Computed values

hydroxylated anatase TiO2(001), with 4.7 terminal OH per nm², reaction O-Ti(OMe)3* + H2O → O-Ti(OH)(OMe)2* + MeOH (co-reactant's ligand exchange; following O-H* + Ti(OMe)4 → O-Ti(OMe)3* + MeOH; the grafted Ti is bonded to one O and one OH of the surface), 1.28 nm² cell
functional: r2SCAN+rVV10
remark: not checked against measurements
adsorption energy before reaction, E(adsorbed) − E(separated): -0.82 eV
energy of reaction between isolated reactants and isolated products: 0.62 eV
energy of reaction from isolated reactants to isolated products, at the best site identified: 0.15 eV
energy change from separated reactants to products still adsorbed on the surface: 0.01 eV
energy of desorption of the gaseous product: 0.61 eV

tetragonal zirconium trialuminide [I4/mmm], mode I cleavage on (110), D023 structure, a cut that shares one atomic plane's atoms between the two sides, with Al outermost on both sides
functional: r²SCAN
remark: this cut was chosen for its relaxed work, and a flat one may break fewer bonds
bonds cut per unit area of the cleavage plane: 49.3 per nm²

rhombohedral indium gallium zinc oxide [R3m], Cr_In center, ordered model, neutral, 3 unpaired electrons, 1e20 defects/cm³, 300 K, relaxation-time approximation
functional: PBEsol (partly with r2SCAN force constants) + T-matrix and Boltzmann transport
remark: the same calculation in r2SCAN missed its lab check; leaves out scattering by the defect's spin or reorientation; the real, disordered material conducts heat much less well
phonon mean free path (MFP) at which cumulative κ reaches 50% of the total: 190 nm

otherwise H-covered 4H-SiC(11-20), reaction SiCl3CH3(g) → SiCl2CH3* + Cl* (dissociative adsorption; SiCl2CH3 goes to the C atom and Cl to the Si atom) at two bonded surface atoms (bare Si and bare C), 1.07 nm² cell
functional: HSE06-D3(BJ)//r2SCAN+rVV10
remark: not checked against measurements
E(pre-reaction complex) − E(surface) − E(gas-phase reactant): -0.83 eV
ΔE from reactants at infinite separation to product: -1.81 eV

hexagonal tantalum mononitride [P6̄2m], In_N center
functional: optB86b-vdW on r2SCAN geometries
remark: not checked against measurements; may not be converged with the cell's size
solution energy of In relative to bulk In and N₂: 11.69 eV

anatase TiO2 with 1 C for Ti in 16 formula units, stress-free, space group P1, the ideal anatase cell's axes a ≤ b
functional: GGA-PBEsol
remark: not checked against measurements; the cell is polar, so this may be a frozen ferroelectric's response; includes local shifts around the defects
ionic polarisation (point-charge model, formal valences): 16.5 μC cm⁻²

monoclinic ZrO2 [P21/c], N on O's site next to Ti on Zr's site, in its lowest form at each charge
functional: HSE
remark: the supercell may bias an open shell's anisotropy; not checked against measurements
ε(+3/+2) − E_VBM at ΔV/V = -1.5% (hydrostatic): 1.921 eV
defect level E(+3/+2) − Ev, (001) biaxial strain of -2%: 1.916 eV
thermodynamic transition level ε(+3/+2) relative to the valence band maximum, uniaxial stress along [100] giving -1% strain: 1.959 eV
thermodynamic transition level ε(+3/+2) relative to the valence band maximum, uniaxial stress along [100] giving +1% strain: 1.985 eV

gaseous In(CH2tBu)Cl2, name: dichloro(neopentyl)indium
functional: binary-encounter-Bethe (BEB) theory on G0W0 levels//ωB97X-D3(BJ)
remark: this method missed its lab check
peak total electron-impact ionisation cross-section: 25.2 Å²

beta-Si3N4 [P63/m], Mg on Si's site next to Si on N's site, charge 0, spin 1/2, on the N site with 3 Si at a mean 1.73 Å, about Cs symmetry, nucleus: N with 3 Si at 1.72 to 1.74 Å, 3.68 Å from the atom with the most spin, mean of 2 alike
functional: HSE
p-orbital spin population in the atom's PAW sphere: 0.011 electrons

hydroxyl-terminated bixbyite Y₂O₃(111) with 3.1 bridging OH groups per square nanometer, Cl atom (in Cl3Hf; bonded to Hf, and to Y of the surface; one of 2 alike) of reacted HfCl4 (split into Cl3Hf (on O and Y) and Cl (on Y)), coverage 0.52 per nm²
functional: HSE06 ΔSCF on r2SCAN+rVV10 geometries
remark: not checked against measurements; other products may be lower
chemical shift ΔEb of the chlorine 2p3/2 binding energy relative to chlorine bonded to hafnium in HfCl₄ vapour: -4.01 eV

corundum (aluminum oxide), Ptᵢ center, net spin 1 μB at charge +1 and 0 μB at charge 0
functional: HSE
total mass-weighted distortion ΔQ (+1/0): 11.60 amu^½ Å
ΔR_max between charge states +1 and 0: 0.73 Å

tetragonal SrTiO3 [I4/mcm], Ag on Ti's site, charge 0, spin 1/2, about C1 symmetry, nucleus: Ti with 6 O at 1.87 to 2.05 Å, 3.96 Å from the atom with the most spin, mean of 2 alike
functional: r2SCAN on HSE06 geometries
remark: not checked against measurements; this charge is never the stable one; some of the distortion may be the host's own
nuclear quadrupole coupling constant CQ of ⁴⁷Ti: -21.0 MHz

Ca/Si co-substituted wurtzite AlN with cation-site fractions of 16.7% Ca and 16.7% Si, (0001) film at -1% biaxial strain, one quasi-random Al32Ca8Si8N48 cell, lowest unconstrained path found for polarization reversal in 48 formula units
functional: r2SCAN+rVV10
cell volume per cation at the saddle point: 22.13 Å3
c/a ratio at the transition state: 1.637
computed band gap (at the transition state): 2.8 eV

N-vacancy defect near the interface between Si₃N₄ and GaN(11̄00), 2.5 Å into the amorphous Si3N4 from interface 2, at a site bonded to 3 Si
functional: HISS
remark: one site in one model; not converged with the cell's size; the same calculation in HSE06 missed its lab check
(+3/+1) charge transition level above the VBM of GaN: 1.53 eV

ZrO₂ in the polar orthorhombic Pca2_1 structure with S substituted on 3.12% of the anion sites, stress-free, Zr32O62S2 cell, uniform polarization reversal through the tetragonal structure
functional: GGA-PBEsol
remark: the same calculation in r2SCAN+rVV10 missed its lab check; the tetragonal structure is distorted; real films switch at far lower fields
ideal coercive field from the steepest point of the switching energy profile, forward: 17.0 MV/cm
Ec,int from the path's maximum slope, backward direction: 15.3 MV/cm

normal-density SiO₂ continuous random network generated by bond switching, one NO molecule, at one cell's bottleneck, centred 2.48 Å from the nearest atom of the undisturbed glass, closest contact O to O 2.63 Å, at the transition state
functional: r2SCAN+rVV10
remark: the glass is a bond-switching model; the search can miss sites where the gas takes an electron or reacts
highest harmonic vibrational wavenumber of the guest in the rigid glass: 1990 cm^-1
rigid-host harmonic frequency ω of guest mode 2 (in descending order of frequency): 220 cm^-1
rigid-host harmonic frequency ω of guest mode 3 (in descending order of frequency): 160 cm^-1
harmonic vibrational frequency of the guest's 4th highest mode with the glass atoms frozen: 90 cm^-1
harmonic vibrational frequency of the guest's 5th highest mode with the glass atoms frozen: 70 cm^-1

baddeleyite-type hafnia, S_O–Cuᵢ center, charge 0, spin 1/2, on the O site with 3 Hf at a mean 2.08 Å, about C1 symmetry, nucleus: Hf with 7 O at 2.08 to 2.25 Å and 1 Cu at 2.84 Å, 2.84 Å from the atom with the most spin
functional: DD-PBE0 on HSE06 geometries
remark: hardly checked against measurements for such a metal; this charge is never the stable one; the orbital term is left out, and may be large; the isotropic part lacks core polarization
isotropic hyperfine coupling constant of ¹⁷⁷Hf: -6.45 MHz
axial part (A∥ − A_iso)/2 of the ¹⁷⁷Hf hyperfine tensor: 2.81 MHz

bcc tantalum metal, diffusion of interstitial helium, path: the lowest for long-range travel
functional: GGA-PBEsol
remark: this method missed its lab check
activation energy for migration under hydrostatic strain, volume change -1.5%: 0.103 eV
activation energy for migration under hydrostatic strain, volume change +1.5%: 0.088 eV
migration energy at -2% biaxial strain in the (110) plane for the most favorable orientation: 0.086 eV
migration energy at +2% biaxial strain in the (110) plane for the most favorable orientation: 0.098 eV
migration energy at -1% strain under uniaxial stress along [100], most favorable orientation: 0.103 eV
migration energy at +1% strain under uniaxial stress along [100], most favorable orientation: 0.107 eV

cubic molybdenum [Im3̄m], Ta substituting for Mo at a ⟨100⟩ edge dislocation, Burgers vector ⟨100⟩, line along ⟨011⟩, glide plane (011), one defect per 8.9 Å of line
functional: GGA-PBEsol
dNN(Ta) at the dislocation core: 2.79 Å
Löwdin atomic charge of Ta at the dislocation core: 0.10 e
lowest-energy site to core center distance: 3.1 Å
Voronoi excess volume of its most favourable core site before segregation: 18.1 %

Al/Ru-terminated RuAl(110) with adsorbed CH₄
functional: r2SCAN+rVV10//rev-vdW-DF2
remark: the same calculation in rev-vdW-DF2 missed its lab check on binding energies; the slab's lower magnetic state isn't used
ΔG_ads (harmonic approximation, 200 °C, 10 Pa): 0.60 eV
ΔG_ads (harmonic approximation, 300 °C, 10 Pa): 0.76 eV
ΔG_ads (harmonic approximation, 400 °C, 10 Pa): 0.93 eV

cubic calcium fluoride, Coᵢ center
functional: r2SCAN with HSE06 band edges
remark: a lower state may be missing; less sure for a partly filled d or f shell; the host's gap may be too narrow
(+1/0) donor level above the valence band: 7.91 eV
(+1/0) donor level below the conduction band: 1.54 eV
(0/−1) acceptor level above the valence band: 8.19 eV
(0/−1) acceptor level below the conduction band: 1.26 eV
(−1/−2) double acceptor level above the valence band: 8.57 eV
(−1/−2) double acceptor level below the conduction band: 0.88 eV

argutite (germania), Os_Ge center, net spin 2 μB at charge 0 and 1 μB at charge -1
functional: HISS
remark: such values missed their lab check
Franck–Condon relaxation energy in charge state 0 after a vertical transition from charge state -1: 0.81 eV
Huang–Rhys S of the final charge state 0 after a vertical transition at the geometry of charge state -1: 9.7
effective harmonic phonon energy of the q = 0 potential energy curve in the 0/-1 configuration coordinate diagram: 79 meV
Franck–Condon relaxation energy in charge state -1 after a vertical transition from charge state 0: 0.80 eV
Huang–Rhys S of the final charge state -1 after a vertical transition at the geometry of charge state 0: 9.6
effective harmonic phonon energy of the q = -1 potential energy curve in the 0/-1 configuration coordinate diagram: 78 meV

cubic InAl₃As₄ [P4̄3m], Pt_Al center, an ordered alloy
functional: HSE
nearest-neighbour Pt–As distance, charge state -2: 2.45 Å
displacement of Pt from the lattice site in charge state -2: 0.01 Å

amorphous Al2O3 on amorphous InGaZnO4, Zn atom (bonded to 3 O at 1.84 to 1.99 Å; 4.0 Å from the defect's centre; 0.4 Å into the amorphous InGaZnO4 from the interface) at N on O's site with added H (charge +5; spin moment 1 μB; 3.7 Å into the amorphous InGaZnO4 from the interface) in a stack
functional: PBEsol ΔSCF on HSE06 geometries
remark: atoms' shifts narrowly missed their lab check; one small model of the interface; the mean of any spin-split line; includes a wider rearrangement of the stack; an unsure alignment; atoms move off their sites
Zn 2p XPS peak shift toward higher binding energy from the average position inside the amorphous InGaZnO₄ before the defect is introduced: 1.55 eV